Calculated properties

With HSEsol, we obtain for Pd₂B (#58) (-1% uniaxial strain along [001]) a density of states within about 0.2 eV of the Fermi level of 0.202 states/eV per atom, an energy relative to the unstrained cell of 0.566 meV/atom and a uniaxial stress, positive in tension of -1.831 GPa.
Calculations on MoWTa₂ (#216) with TPSS yield a density of states within about 0.2 eV of the Fermi level of 0.712 states/eV per atom and a mean Fermi velocity of 6.708 10⁵ m/s.
Calculations on Ga₅Hf (#65) with LDA yield a density of states within about 0.2 eV of the Fermi level of 0.445 states/eV per atom.
Calculations on Al₃AgPtRu (#38) with HSE06 yield a density of states within about 0.2 eV of the Fermi level of 0.387 states/eV per atom.
With optB86b-vdW, we obtain for SnAu₂MgCa (#119) a density of states within about 0.2 eV of the Fermi level of 0.550 states/eV per atom.
Calculations on Ni₂Y₂Te (#187) (+2% biaxial strain in the (0001) plane) with AM05 yield a density of states within about 0.2 eV of the Fermi level of 1.181 states/eV per atom.
Calculations on Cd2Cu (P4/mmm) with r²SCAN+SOC yield a density of states within about 0.2 eV of the Fermi level of 0.216 states/eV per atom.
With HISS, we obtain for ZrTaTi2Si4 (Pm) a density of states within about 0.2 eV of the Fermi level of 0.360 states/eV per atom.
Calculations on LaBr₂ (#160) with vdW-DF-cx (remark: doubtful: the average over energy may be far from the value at the Fermi level itself, and can even change the other way) yield a density of states within about 0.2 eV of the Fermi level of 1.418 states/eV per atom.
Calculations on Sc₄SiSe₃ (#139) (+2% uniaxial strain along [100], other dimensions held) with GGA-PBEsol yield a density of states within about 0.2 eV of the Fermi level of 0.418 states/eV per atom, an energy relative to the unstrained cell of 4.970 meV/atom and a uniaxial stress, positive in tension of 3.833 GPa.
With WC, we obtain for L12 Ni₃Pt (#221) (+1% biaxial strain in the (110) plane) a density of states within about 0.2 eV of the Fermi level of 1.659 states/eV per atom, a mean Fermi velocity of 2.498 10⁵ m/s, a spin polarisation near the Fermi level of -62.90 % and a largest spin moment on one atom of 0.707 μB.
With HSE06, we obtain for Mo4Al (I4/m) a density of states within about 0.2 eV of the Fermi level of 0.437 states/eV per atom.